Cu2Al3 (space group P-3m1), free-standing 2 nm thick (0001) film, 20 atomic layers, both faces Al-terminated and cut 0.95 Å above the next Cu layer / RPBE on rescaled r2SCAN geometries (remark: run without spin, though it may be magnetic) / Fermi-level DOS per atom 0.352 states/(eV atom)
chlorine-doped 2H-MoSe2 (P63/mmc) at a doping level of 6.7×10²⁰ atoms/cm³ (2.08% Se-site substitution), bulk, neutral dopants in a periodic supercell, pristine r2SCAN+rVV10 lattice constants, 3m site symmetry, SOC neglected / r2SCAN on r2SCAN+rVV10 geometries (remark: the same calculation in HSE06 missed its lab check; another form is close in energy, and other methods may prefer it) / electron effective mass from the plasma frequency (undoped host, rigid bands, same n) 0.677 m₀ / unscreened intraband plasma energy ħω_p of the dopant-free host with the Fermi level rigidly shifted to the same electron density 1.17 eV
cubic Sc2O3 (space group Ia-3), interstitial S, in the lowest form on its migration path / DFT (PBEsol) (remark: a rival form or path lies close; not checked against measurements) / min eig(Pij), elastic dipole tensor, q = +2, EF − E_VBM = 0 (positive for expansion) 14.4 eV / middle principal elastic dipole moment at charge +2, Fermi level at VBM (sign convention: positive expands the crystal) 16.6 eV / elastic dipole tensor, max. principal value (q = +2, EF at VBM, > 0 for expansion) 20.9 eV
bare GaP(110), recoil ejection of P from the surface, kick along the outward normal to the P atom, which has 4 P-Ga bonds to the surface and lies 2.13 Å below the highest atom, 1.25 nm² cell at 0 K, one trajectory after a recoil of 11.29 eV / r2SCAN molecular dynamics / maximum restoring force on the P atom 5.14 eV/Å / upward displacement of the P atom at maximum force 0.89 angstrom / ejection angle from the surface normal as the P clears the surface 49 deg / parallel kinetic energy E∥ of P on clearing the surface 1.17 eV / kinetic energy in the slab upon escape of the phosphorus atom 1.31 eV / maximum atomic displacement in the slab as the P atom clears the surface 0.73 angstrom
encounter complex in the gas-phase silyl-transfer reaction between ReCl5 and SiH4 yielding Re(SiH3)Cl4 and HCl, triplet state / ωB97M-V//ωB97X-D3(BJ) (ωB97X-V for some structures) (remark: not checked against measurements; strong spin-orbit coupling is left out) / H − H(separated reactants) at 298 K 0.8 kJ/mol
polar Pca2_1 ZrO2(111) slab between the (0001) faces of two ruthenium electrodes shorted together, 6 cation planes thick, hcp Ru strained to fit the film, abrupt single-domain model, polarization counted from cubic fluorite, with 1/2 O added and 1/2 H added for each outermost cation at its top interface / TASK on r2SCAN+rVV10 geometries (remark: not checked against measurements; such voltages were far off in lab checks, mostly with the wrong sign) / built-in voltage Vbi (top minus bottom electron barrier, D = 0) 0.36 V
the gas-phase dissociative ionization e⁻ + WCl5(thf) → WCl4(thf) + Cl⁺ + 2 e⁻, thf: tetrahydrofuran / PBE0-D3(BJ)//ωB97X-D3(BJ) (remark: not checked against measurements) / thermochemical onset at 0 K 15.80 eV
reaction 2 Al(CH3)3(g) + WO2Cl2(g) → W(s) + 2 AlCl(g) + 2 CO(g) + 3 H2(g) + 4 CH3(g) / r2SCAN+rVV10//rev-vdW-DF2 (remark: this method missed its lab check, putting depositions too far uphill) / electronic energy of reaction 13.26 eV / thermodynamic driving force as ΔG of reaction at 200 °C, each gas at 1 bar 7.33 eV / thermodynamic driving force as ΔG of reaction at 300 °C, each gas at 1 bar 6.30 eV / thermodynamic driving force as ΔG of reaction at 400 °C, each gas at 1 bar 5.27 eV
vapor-phase conversion of WOF4 and SiH2I2 into WOF3I and SiH2FI by exchange of ligands / CCSD(T)//ωB97X-D3(BJ) (remark: not checked against measurements; its basis overbinds saddles with such heavy atoms, so the barrier is probably too low) / activation enthalpy ΔH‡ at 298 K for the singlet pathway from isolated reactants 46.4 kJ/mol
TiF3* on TiSi2(131) (C54 phase, Si/Ti termination, cell with a < b < c) / optB88-vdW//rev-vdW-DF2 (remark: the same calculation in rev-vdW-DF2 missed its lab check) / adsorption energy (negative values indicate binding) -3.97 eV / reaction energy of formation from solid titanium, gaseous HF and gaseous H2 -7.43 eV
Ir (space group Fm-3m), randomly placed Ta atoms on Ir sites, 5.8 defects per 100 lattice sites / DFT (PBEsol) / root-mean-square displacement of atoms from their ideal lattice positions 0.03 angstrom / ε₁,max over all cells, relative to the perfect crystal at equal volume, ±2 points 0.1 %
amorphous Ga-Zn oxide (Ga:Zn = 2:1), O atom (bonded to 1 Ga and 3 Zn; 3.40 Å from the defect) at interstitial H (charge -1; as H on metal; nearest metals Zn at 1.7 Å, Ga at 1.7 Å, Ga at 2.8 Å, Ga at 3.0 Å and Ga at 3.4 Å) / LAK on r2SCAN geometries (remark: such values missed their lab check; a learned potential made the glass; usually not the lowest form at this charge) / oxygen-17 quadrupolar coupling C_Q 2.17 MHz
amorphous In-Ga-Zn oxide (In:Ga:Zn = 5:1:6), O atom (bonded to 1 Ga and 3 Zn; to 1 Ga and 2 Zn without the defect; 2.56 Å from the defect) at an O vacancy holding one H (charge -1; as H on metal; the missing O was bonded to 1 In, 1 Ga and 2 Zn; nearest metals Ga at 1.5 Å, Zn at 1.9 Å, In at 2.0 Å, Zn at 2.7 Å and Zn at 2.8 Å) / r2SCAN meta-GGA (remark: not checked against measurements; a learned potential made the glass; it may ionize in a larger cell; metals trap two of the electrons, and in HSE06 such forms are almost never as stable as charge +1; without the cell's charged background, about 0.2 eV higher per unit of positive charge; with the core hole its sign may differ) / initial-state O 1s core-level shift (CLS) from the mean O binding energy in the defect-free film 0.12 eV / initial-state oxygen 1s core-electron binding energy minus that of the same atom without the defect 0.33 eV
hydroxylated monoclinic ZrO2(-111), with 4.5 bridging OH per nm², surface Zr atom (bonded to 6 O, and to N of the adsorbate; 1.3 Å below the adsorbate-free surface's top heavy atom) beside intact adsorbed BuNH2, coverage 0.75 per nm² / r2SCAN ΔSCF on r2SCAN+rVV10 geometries (remark: its lab check passed, but had no case like this; a bond of the surface opens; less sure for a transition metal in a compound) / Zr 3d5/2 relative binding energy (substrate line set to zero) 0.20 eV / Zr 3d5/2 initial-state shift vs. the substrate line 0.15 eV / final-state (screening) contribution to the Zr 3d5/2 binding energy shift from the substrate line 0.05 eV
hydroxylated wurtzite ZnO(0001), with 5.6 bridging OH per nm², surface Zn atom (bonded to 3 O, and to Br of the adsorbate; 1.1 Å below the adsorbate-free surface's top heavy atom; one of 2 alike) beside the adsorbed product of the step O-H* + SnBr4 → O-SnBr3* + HBr, coverage 0.92 per nm² / HSE06 ΔSCF on r2SCAN+rVV10 geometries (remark: its lab check passed, but had no case like this; the slab has an unscreened polarization field; the slab's own field lowers the top's lines by roughly 0.2 eV against the substrate's; its calibration, in a metal, may not carry over; the product may have lower forms) / Zn 2p3/2 BE (vs. E_vac of the adsorbate-free surface, one-point calibration to experiment) 1024.57 eV
polar orthorhombic (Pca21) HfO2 with Ce on 12.5% of the cation sites, (111) thin film, in-plane biaxial strain +2%, one Hf28Ce4O64 quasirandom supercell, homogeneous ferroelectric switching along the Pbcm path in which O²⁻ penetrates the cation planes / r2SCAN meta-GGA (remark: the same calculation in r2SCAN+rVV10 missed its lab check; real films switch at far lower fields) / ideal coercive field from the steepest point of the switching energy profile, forward 17.2 MV/cm / intrinsic Ec from the steepest slope of the path (backward) 17.2 MV/cm